* beta-gallium(III) oxide, Mg_Ga-Zn_Ga, charge 0, spin 1, on the Ga site with 4 O at a mean 1.84 Å and the Ga site with 6 O at a mean 2.00 Å, about C1 symmetry, nucleus: Ga with 4 O at 1.81 to 1.90 Å, 4.81 Å from the atom with the most spin: r2SCAN on HSE06 geometries (remark: the ground state is unsure) ⁶⁹Ga quadrupole coupling constant 26.4 MHz, Voronoi atomic spin population ρ -0.006 electrons
* wurtzite gallium(III) nitride, Mo_i, charge +2, spin 1, about Cs symmetry, nucleus: Ga with 4 N at 1.83 to 2.06 Å and 1 Mo at 2.43 Å, 2.43 Å from the atom with the most spin, mean of 2 alike: DD-PBE0 on HSE06 geometries ⁶⁹Ga quadrupole coupling constant -59.9 MHz, Voronoi atomic spin population ρ 0.025 electrons